We ran r2SCAN+rVV10 on the (10-10) surface plane of Cu1 Te1 Tl1 in P-6m2, no. 187 and found that its surface formation energy is 0.40 J m⁻².

We ran r2SCAN+rVV10 on the (110) surface plane of As4 Ge1 Si1 Zn2 in I-4, no. 82 and found that its surface formation energy is 0.89 J m⁻².

When the (001) surface of InSb15Br48 in Cm is calculated with r2SCAN+rVV10, the surface formation energy is 0.13 J m⁻².

When the (101) surface of Fe2Pt3Al in P4/mmm is calculated with r²SCAN, the surface formation energy is 2.04 J m⁻².

We ran r²SCAN on the (331) surface plane of Cu6 In1 O8 in Fm-3m, no. 225 and found that its surface formation energy is 0.96 J m⁻².

We ran r²SCAN on the (100) surface plane of Ge1 O8 Ti3 in Cmmm, no. 65 and found that its surface formation energy is 0.65 J m⁻².

We ran r²SCAN on the (105) surface plane of Ta4 W3 in I4/mmm, no. 139 and found that its surface formation energy is 3.17 J m⁻².

We ran r²SCAN on the (101) surface of Zr6RuO in P-1 and found that its surface formation energy is 1.95 J m⁻².

We ran r²SCAN on the (40-1) surface plane of N5 Sr2 W2 in C2/m, no. 12 and found that its surface formation energy is 0.77 J m⁻².

When the (061) surface plane of Ag1 La1 Si2 in Cmcm, no. 63 is calculated with PBEsol, the surface formation energy is 1.13 J m⁻².

When the (010) surface of Na3Ca2TaO6 in Fddd is calculated with r²SCAN, the surface formation energy is 0.80 J m⁻².

We ran r²SCAN on the (01-15) surface plane of Hf1 N2 Sc2 in R-3m, no. 166 and found that its surface formation energy is 1.44 J m⁻².

When the (001) surface plane of Ba5 O2 Sb2 in Pnma, no. 62 is calculated with r²SCAN, the surface formation energy is 0.47 J m⁻².

When the (110) surface of HfVAs in I4/mmm is calculated with r²SCAN, the surface formation energy is 1.63 J m⁻².

We ran r2SCAN+U on the (010) surface plane of Ca3 Fe4 O24 V6 in P-1, no. 2 and found that its surface formation energy is 0.56 J m⁻².

When the (10-17) surface plane of C1 Th2 in R-3m, no. 166 is calculated with r²SCAN, the surface formation energy is 0.98 J m⁻².

We ran r²SCAN on the (102) surface plane of Ag1 Co1 Zr4 in P4/mmm, no. 123 and found that its surface formation energy is 1.89 J m⁻².

We ran r2SCAN+rVV10 on the (001) surface of HfTe4 in P21/m and found that its surface formation energy is 0.14 J m⁻².

When the (010) surface plane of Co3 Cu1 Dy3 in Cmcm, no. 63 is calculated with r²SCAN, the surface formation energy is 1.55 J m⁻².

When the (01-15) surface of Ba3Y4O9 in R32 is calculated with r2SCAN+rVV10, the surface formation energy is 1.20 J m⁻².

We ran r²SCAN on the (0001) surface plane of Al2 Si1 Te1 in P-3m1, no. 164 and found that its surface formation energy is 0.03 J m⁻².

We ran r²SCAN on the (011) surface of Ag2CdGeTe3Se in P1 and found that its surface formation energy is 0.27 J m⁻².

When the (11-20) surface plane of In1 Pd3 Sc4 in R-3m, no. 166 is calculated with r²SCAN, the surface formation energy is 1.18 J m⁻².

We ran r²SCAN on the (10-14) surface of Mn3Co2 in R-3m and found that its surface formation energy is 2.36 J m⁻².